Calculated properties

formula  symmetry  system  method  remark  mean electron effective mass [m_e]  expt.
rhombohedral Li7TaO6  R3, rhombohedral  +1% (10-10) biaxial strain, out-of-plane dimension fixed  r²SCAN-L  doubtful  2.68  -
orthorhombic LaYAl2O6  Imm2, orthorhombic  under uniaxial strain of +1.6% in the [100] direction  GGA-PBEsol  -  0.78  -
KAlO2  Pbca  +1.6% biaxial strain in the (001) plane, other dimensions held  HSE  -  0.43  -
orthorhombic yttrium orthoaluminate (YAlO3)  Pnma, orthorhombic  +2% biaxial strain parallel to (100)  r²SCAN  -  1.74  -
tetragonal CsLi2Cl3  P-4m2, tetragonal  -  r²SCAN+SOC  -  0.70  -
K3BrI2  Imm2  -  MS-PBEl  -  0.50  -
Hf3TeSeS4  -  two-dimensional structure  LDA  doubtful  0.34  -
N-Nb2O5  C2/m  -  r²SCAN+rVV10  -  0.68  Nb2O5 (α): electron mass 4 m_e (oxygen-deficient, n-type, Seebeck effect)
monoclinic Na4MgSi2Se6  C2, monoclinic  under uniaxial strain of -3% in the [100] direction  LAK  -  0.82  -
cubic LiLaNiSi  F-43m, cubic  -  r²SCAN  -  0.62  -
tetragonal antimony oxybromide (SbOBr)  P4/nmm, tetragonal  +1.5% biaxial strain parallel to (001)  r²SCAN+rVV10  -  0.36  -
trigonal Ge2Bi2Te5  -  -2.4% biaxial strain parallel to (0001)  r²SCAN+rVV10  -  0.16  -
Ag2MgCl2Br2  Cmmm  -  vdW-DF2  -  0.29  -
monoclinic GaSeBr7  Pc, monoclinic  uniaxial ε_[100] = +2%, ε⊥ = 0  r²SCAN+D3(BJ)  -  1.92  -
rhombohedral Co4As4Te3Se  R3, rhombohedral  -  r²SCAN  doubtful: two programs disagree under PBEsol  1.63  -
tetragonal Ba2Sc2O5  P4/mmm, tetragonal  9 GPa  GGA-PBEsol  -  0.67  -
monoclinic TiSi2O6  C2, monoclinic  under uniaxial strain of +2.4% in the [010] direction  r²SCAN  doubtful  5.41  -
trigonal CsCrS2O8  P-3, trigonal  -  PBEsol+U  doubtful  6.63  -
Li2BeSnSe4  I-4  at 1 GPa  HSE  -  0.34  -
monoclinic CuAgAl2S3Te  Cm, monoclinic  -  r²SCAN  -  0.24  -
trigonal La2GeBr2  P-3m1, trigonal  under +2.25% shear between [1-100] and [11-20]  rev-vdW-DF2  doubtful: the gap is so narrow that the bands may be inverted  0.27  -
trigonal Fr2SnH6  P-3m1, trigonal  -  SCAN  -  0.33  -
tetragonal ordered Si0.5Ge0.5  I-4, tetragonal  -  LMBJ  doubtful  0.28  -
alpha-UCdO4  -  -  HSE  doubtful  3.05  -